Computed values

r2SCAN gives grain-boundary Ti in fcc Cu (Σ27 symmetric tilt, (115) plane, [11̄0] axis) (Cu-site substitution, d = 0.3 Å from the GB plane, GB area per solute 1.00 nm²) (remark: this method missed its lab check) a segregation energy relative to a substitutional site in bulk Cu (negative = favorable segregation) of 0.02 eV.